With r2SCAN+rVV10, we obtain for a (1 1 1) slab of tetragonal SrS₂ (No. 140) a surface energy of 0.8 J/m².

Calculations on a (0 1 3) slab of orthorhombic TaFeGe (No. 62) with DFT-r2SCAN yield a surface energy of 2.1 J/m².